Within r2SCAN, ordered Ba$_{4}$Sr$_{0.5}$Ca$_{0.5}$TiNb$_{2}$O$_{12}$ (No. 166) is found to have a net magnetization of 0.00 μB/atom.